Calculated properties

When Pb3SSe2 (space group P-3m1) is calculated with MACE-MPA-0 (machine-learned potential), the shear modulus (VRH average) is 22.42 GPa, the VRH-averaged elastic modulus E is 57.72 GPa, the second-order elastic constant C11 is 73.37 GPa, the second-order elastic constant C12 is 26.48 GPa, the second-order elastic constant C13 is 35.68 GPa and the second-order elastic constant C33 is 64.81 GPa.
When GaSbP2 (space group P-4m2) (on the lattice of GaAlP2) is calculated with PBE+D3(BJ), the DOS near EF (about ±0.2 eV) is 0.584 states/eV per atom and the mean magnitude of the group velocity on the Fermi surface is 6.039 10⁵ m/s.
We ran DFT (PBEsol) on lutetium oxyselenide (space group P-3m1) and found that its volume per atom is 15.9 Å3/atom.
When WMoO6 (space group Amm2) (+3% biaxial strain in the (001) plane, other dimensions held) is calculated with rev-vdW-DF2, the average nearest-neighbour interatomic distance is 1.834 Å, the smallest first-neighbour distance of tungsten is 1.711 Å and the first-shell W bond distance (max.) is 1.988 Å.
We ran PBE+D3(BJ) on Sn4S3Se5 (space group Cm) (+2% biaxial strain in the (100) plane) and found that its cell length a is 24.16 Å, its b lattice parameter is 3.855 Å, its length of lattice vector c is 6.663 Å, its D_calc is 5.367 g/cm3, its average nearest-neighbour interatomic distance is 2.667 Å and its smallest first-neighbour distance of tin is 2.608 Å.
We ran TPSS on PtCu2 (space group I4/mmm) and found that its computed electronic band gap is 0.00 eV.
We ran DFT (PBE) on HfTiFe2H2 (space group Amm2) (-1.6% biaxial strain in the (001) plane) (remark: doubtful) and found that its largest on-site spin moment is 0.266 μ_B.
When SnHfGe2 (space group R3m) is calculated with PET-OMAD-S (machine-learned potential) (remark: without LO-TO splitting), the highest Γ-point phonon frequency is 245 cm⁻¹.
When a 2D sheet of HfSe6TiZr is calculated with DFT (r2SCAN), the electron affinity is 5.36 eV.
When Ga6PSb5 (space group Cm) is calculated with PBE+D3, the volume per atom is 28.1 Å3/atom.
When CHf3N3Ti (space group P4mm) (-1% (110) biaxial strain) is calculated with DFT (PBE), the DOS near EF (about ±0.2 eV) is 0.319 states/eV per atom, the strain energy per atom is 4.608 meV atom⁻¹ and the average in-plane stress (tensile positive) is -6.444 GPa.
We ran DFT (r2SCAN) on ordered ZrW0.5Mo0.5N2 (space group Cm) (-1% (001) biaxial strain) and found that its DOS near EF (about ±0.2 eV) is 0.304 states/eV per atom, its strain energy per atom is 4.773 meV atom⁻¹ and its average in-plane stress (tensile positive) is -6.683 GPa.
We ran PBE0 on Pt3S2Se4 (space group C2/m) (-1.6% (001) biaxial strain) and found that its computed direct band gap is 0.623 eV.
We ran GFN1-xTB (tight binding) on MoNbS8W2 (space group P3m1) and found that its DOS near EF (about ±0.4 eV) is 0.257 states/eV per atom.
We ran PET-MAD-S 1.6 (machine-learned potential) on MoSTe (space group F-43m) and found that its longitudinal sound velocity vl (polycrystalline) is 3.273 km/s, its transverse acoustic velocity vT in polycrystalline form is 1.373 km/s and its Debye temperature from elastic constants is 163.8 K.
We ran PET-OMat-S (machine-learned potential) on 4H-germanium (space group P63/mmc) (-2.4% (0001) biaxial strain) and found that its min. optical phonon freq. at Γ (imag. as negative) is 46.69 cm⁻¹.